DFT results

Al7Ni [Fm-3m, cubic]; LDA (remark: doubtful); density of states within about 0.4 eV of the Fermi level 0.461 states/eV per atom